First-principles data

optB88-vdW//r2SCAN+rVV10 gives the reaction C2H5O* + H2O → EtOH + OH* at a full inhibitor layer of ethanol (bound by EtOH + OH* → C2H5O* + H2O; 3.4 per nm²) on non-crystalline SiO2 with 4.1 surface OH groups per square nanometer (1.45 nm² cell) (remark: r2SCAN+rVV10 missed its lab check on layers' densities and losses; one patch of a glass that a learned potential made; the slab has a lower form) an adsorbed-product state energy with respect to the isolated reactants of -0.49 eV, a ΔE, separated reactants → separated products of 0.23 eV and a product desorption energy of 0.72 eV.
HSE06 on r2SCAN geometries predicts that an O atom (bonded to 2 In and 1 Zn at 1.84 to 2.14 Å) in amorphous InGaZnO4 of low density (5.53 g/cm³) (defect-free, quenched sample 3) (remark: such values missed their lab check; a learned potential made the glass) has a ¹⁷O NMR quadrupolar coupling parameter C_Q of 5.22 MHz.
harmonic transition-state theory on rev-vdW-DF2 gives SiH2OH(ads) → SiH2(ads) + OH(ads) on Ru(10-11) (remark: this method missed its lab check on barriers; the barrier may be far too high, as the path may not begin at the reactant's lowest pose; no saddle, as the path falls straight to the products) a log₁₀ of the forward rate constant kf (s⁻¹) at 200 °C of 1.8, a log₁₀ of the forward rate constant kf (s⁻¹) at 300 °C of 3.5, a log₁₀ of the forward rate constant kf (s⁻¹) at 400 °C of 4.8 and a log10 kb (s⁻¹ per site, unit coverages) at 300 °C of 7.8.
r2SCAN+rVV10 on rev-vdW-DF2 geometries gives an ordered monolayer of the phosphonic acid C12H11O3P (R-PO(OH)2 → RPO3H* + H*, R = biphenyl-4-yl, H* on a surface anion) on bare monoclinic HfO2(001) (3.79 molecules per nm², 2 per cell) (remark: this kind of calculation missed its lab check; such changes were mostly too negative; includes a rearrangement of the surface) a vacuum level shift ΔE_vac on coating, excluding band bending of -1.90 eV.
transition-state theory on r2SCAN+rVV10 (no better than guessing on published processes) predicts that the initial uptake of MoOF4 with no inhibitor on pair of bare Co(0001) and, as its reference, amorphous SiO2 with 4.1 OH/nm² (precursor at 10 Pa) (remark: this method missed its lab check on sticking probabilities; first steps on ideal surfaces, not a film's selectivity; one patch of a glass that a learned potential made; the limits are for a further step that takes 1 s or no time; the slab has a lower form; this approach missed its lab check on selectivity; uptake on Co(0001) may be too high) has a lower estimate of log10 of the relative uptake rate, Co(0001) vs. SiO2, at T = 400 °C of -0.5, a lower estimate of log10 of the relative uptake rate, Co(0001) vs. SiO2, at T = 550 °C of -2.7, an upper limit of log10 of the uptake rate on Co(0001) over that on SiO2 at 400 °C of 0.5 and an upper limit of log10 of the uptake rate on Co(0001) over that on SiO2 at 550 °C of 1.1.